Computed values

When Ba4La4Sb3As in Amm2 is calculated with WC (remark: doubtful: it includes the strain energy of another functional's geometry), the alloy formation enthalpy from the I4/mmm parent compounds BaLaSb and BaLaAs is 7.522 meV atom⁻¹.